compound, symmetry, system, theory, remark, ¹¹⁹Sn isotropic hyperfine parameter [MHz], anisotropic ¹¹⁹Sn hyperfine coupling constant b (A∥ = a + 2b) [MHz]
rutile SnO2, P42/mnm, "oxygen–tin divacancy (VO–VSn), charge -1, spin 1/2, about C1 symmetry, nucleus: Sn with 6 O at 2.02 to 2.08 Å, 2.07 Å from the atom with the most spin", HSE, the isotropic part lacks core polarization, 232, 5.41